{"formula": "Zn₂VO₄", "sg": "C2/m", "xc": "PBEsol+SOC", "total magnetic moment per atom [μB/atom]": 0.14}
{"formula": "Zr₂FeIn", "sg": "P4/mmm", "xc": "HSE06 hybrid DFT", "remark": "doubtful: it relaxed to a cell whose proportions differ from the given one's by over 8%", "total magnetic moment per atom [μB/atom]": 0.25}
{"formula": "MoAu₅", "sg": "Cmmm", "xc": "HSE06 hybrid DFT", "remark": "not the ground state", "total magnetic moment per atom [μB/atom]": 0.60}
{"formula": "Rb₂MnI₄", "sg": "I4/mmm", "case": "biaxially strained by -0.75% in the (001) plane", "xc": "r2SCAN meta-GGA", "total magnetic moment per atom [μB/atom]": 0.00}